Calculated properties

novgorodovaite (CaCH2O3Cl), +1% biaxial strain parallel to (001); GGA-PBEsol; energy difference ΔE with respect to the unstrained lattice 0.816 meV per atom; mean in-plane normal stress in the tension-positive convention 1.394 GPa
ZrTiGe2 (Amm2), -2% biaxial strain in the (001) plane; RPBE; electronic DOS in a window of about ±0.2 eV centered on the Fermi energy 0.365 states/eV per atom
AgTaP2 (R-3m); GGA-PBEsol; a 3.138 Å; lattice parameter c 23.24 Å; mass density 8.817 g/cc; average nearest-neighbour interatomic distance 2.585 Å
ScCu2GaO4 (#164); GGA-PBEsol; calculated minimum vertical band gap 1.281 eV
ordered AlSe0.5S0.5 (#156); r2SCAN+D3(BJ); electron band mass 0.53 m_e
InGaO3 (#161), +2% biaxial strain parallel to (10-10); r²SCAN (remark: doubtful); reciprocal of the direction-averaged inverse hole effective mass 1.481 m_e
HfZrN2 (C2/m), +3% uniaxial strain along [100]; GGA-PBE; cell volume per atom 12.1 Å^3/atom
Ni2GaBi (#26), ε_[001] = +2.4%, uniaxial; GGA-PBEsol; electronic DOS in a window of about ±0.2 eV centered on the Fermi energy 0.360 states/eV per atom; energy difference ΔE with respect to the unstrained lattice 0.973 meV per atom; uniaxial tensile stress (negative in compression) 0.826 GPa
AgCuAu (I4mm); MS2 (remark: doubtful: it includes the strain energy of another functional's geometry); formation energy 0.00 eV per atom
orthorhombic GeS (Pnma), +3.6% biaxial strain in the (100) plane, other dimensions held; DFT-LDA; electron band mass 0.27 m_e
BiTiO3 (#160); GGA-PBEsol; cell volume per atom 12.3 Å^3/atom
Au2Cu (#194); GGA-PBEsol; formation energy 0.00 eV per atom